{"formula": "gas-phase reaction SiF3(NiPr2) → SiF3(NHiPr) + propene", "xc": "ωB97M-V//PBE0-D3(BJ)", "remark": "not checked against measurements", "reaction enthalpy at 298 K [kJ/mol]": 65.3, "Gibbs free energy of reaction at 298 K and 1 bar [kJ/mol]": 6, "Gibbs free energy of reaction at 500 K and 1 bar [kJ/mol]": -34, "Gibbs free energy of reaction at 700 K and 1 bar [kJ/mol]": -74}
{"formula": "tetragonal scandium nickel silicide (ScNi₂Si₂)", "sg": "I4/mmm, tetragonal", "case": "(100) top surface, current along [010], single crystal with fully diffuse surfaces", "xc": "r²SCAN + a Boltzmann size-effect model", "remark": "not checked against measurements; its bulk resistivity comes from a calculation that missed its lab check", "ρ(295 K) of a square wire, w = h = 5 nm [μΩ cm]": 47.6, "ρ(295 K) of a square wire, w = h = 10 nm [μΩ cm]": 33.7, "ρ(295 K) of a square wire, w = h = 20 nm [μΩ cm]": 26.9}
{"formula": "wurtzite GaN", "case": "lithium–hydrogen defect pair (Li(Ga)–Hᵢ), charge -1, C3v symmetry, local vibrational mode: the highest of 6, mainly a stretch of N-H", "xc": "PBEsol at r²SCAN's lattice", "ν_harm [cm⁻¹]": 3430}
{"formula": "Pt(cyclo[CH2CH2CHCHCH2CHCHCH]) adsorbed on Si-terminated PtSi(011) (axes b < a < c)", "xc": "r²SCAN+rVV10//rev-vdW-DF2", "remark": "the same calculation in rev-vdW-DF2 missed its lab check", "formation energy with Pt(s), CH₄(g) and H₂(g) as reference states [eV]": 6.85}